DFT results

| compound | symmetry | case | method | remark | result |
|---|---|---|---|---|---|
| Be2Zn2STe3 | P-4m2 | - | MACE-MPA-0 (machine-learned potential) | - | atomic volume 23.7 Å³ per atom |
| CaPtAsN | P4/nmm | - | PBEsol | without LO-TO splitting | highest-frequency Γ mode without LO–TO splitting 793 cm-1 |
| CaMgYWO₆ | Cm | - | TM | - | formation energy -2.72 eV atom⁻¹ |
| YVIr₂Al | I-4m2 | - | r²SCAN | without LO-TO splitting | highest-frequency Γ mode without LO–TO splitting 348 cm-1 |
| ZrTaFe₂ | P4/mmm | - | r²SCAN | - | N(E) within ~0.2 eV of EF 0.693 states/eV per atom; average Fermi velocity 3.924 10⁵ m/s; electron spin polarization in an energy window around EF 20.36 %; maximum site-projected spin moment 1.439 Bohr magnetons |
| PbSn₄Se₅ | R-3m | - | r²SCAN | - | softest optical mode frequency at q = 0 (negative if unstable) -45.48 cm-1 |
| SrH₂ | Pnma | constrained to the CaH₂ lattice | r²SCAN | - | average nearest-neighbour interatomic distance 2.305 Å; average of the 9 shortest interatomic distances from the Sr site 2.401 Å |
| YZnSn2 | P4/nmm | +1% biaxial strain in the (001) plane | PBEsol | without LO-TO splitting | highest-frequency Γ mode without LO–TO splitting 180 cm-1 |